Computed values

GGA-PBEsol gives Ag_Pt in Pt2 Si1 [I4/mmm, no. 139] (on 1 of 16 sublattice sites) a substitution energy of 1.65 eV.

GGA-PBEsol gives Se_O (site 3 of 6) in delta′-SrSiO₃ [P2₁/c, no. 14] (on 1 of 24 sublattice sites) a substitution energy of 5.05 eV.